First-principles data

Ge2V2O7 (C2/c), transition: Néel by HSE06 fit to orders, Monte Carlo → Néel temperature from HSE06 energy mapping 25 K
Ba2CuTeO6 (I4/mmm), transition: Néel by HSE06 fit to orders, Monte Carlo → Néel temperature from HSE06 energy mapping 34 K
ilmenite-type manganese(II) titanate, transition: Néel by HSE06 fit to orders, Monte Carlo → Néel temperature from HSE06 energy mapping 63 K [experiment: Néel temperature 64.04 K (I, neutron diffraction)]
SrLaMgRuO6 (Pc), transition: Néel by HSE06 fit to orders, Monte Carlo → Néel temperature from HSE06 energy mapping 20 K
SrLaFeO4 (I4mm) by HSE06 fit to orders, Monte Carlo (remark: classical, and 405 K with the quantum factor) → Néel temperature from HSE06 energy mapping 290 K [experiment: SrLaFeO4 (K2NiF4 type, I4/mmm): Néel temperature 380 K]
Sr3Cr2O7 (I4/mmm), transition: Néel by HSE06 fit to orders, Monte Carlo → Néel temperature from HSE06 energy mapping 93 K
YMoO3 (Pnma), transition: Néel by HSE06 fit to orders, Monte Carlo → Néel temperature from HSE06 energy mapping 267 K
β-sodium ferrite by HSE06 fit to orders, Monte Carlo (remark: classical, and 953 K with the quantum factor) → Néel temperature from HSE06 energy mapping 681 K [experiment: Néel temperature 723 K (β, weak ferromagnetism sets in at same temperature)]
Sr3Fe2O5 (Immm) by HSE06 fit to orders, Monte Carlo (remark: classical, and 309 K with the quantum factor) → Néel temperature from HSE06 energy mapping 206 K
rhombohedral BiFeO3 (R3c) by HSE06 fit to orders, Monte Carlo (remark: classical, and 702 K with the quantum factor) → Néel temperature from HSE06 energy mapping 501 K [experiment: Néel temperature 370 °C, or 643 K (G-type)]